First-principles data

compound & symmetry & case & theory & remark & net magnetization [μB per atom] & observed \\
\hline
ZnNi$_{6}$Ge & P-6m2 & on the lattice of Ni6ZnSn & GGA-PBEsol & - & 0.14 & - \\
hcp cobalt metal & - & spins parallel & AM05 & - & 1.53 & Co (hcp, P63/mmc): saturation moment per atom = 1.715 μB (0 K) \\
Mn$_{4}$Se$_{3}$S & P-43m & - & HSE & not the ground state & 2.50 & - \\
Pd$_{2}$Fe$_{5}$Mn & Pmmm & +1% biaxial strain in the (001) plane & GGA-PBEsol & - & 2.21 & - \\
Pt$_{2}$CoFe$_{3}$ & P2/m & -1.2% biaxial strain in the (010) plane & r²SCAN & - & 1.92 & - \\
Pt$_{5}$CrP & P4/mmm & spins alternating (100) planes & r2SCAN-L & - & 0.00 & - \\
VZrS2Se2 & P-3m1 & - & rev-vdW-DF2 & - & 0.16 & - \\
Ni4SnSiO8 & F-43m & spins up-up-down-down & r2SCANh & - & 0.00 & - \\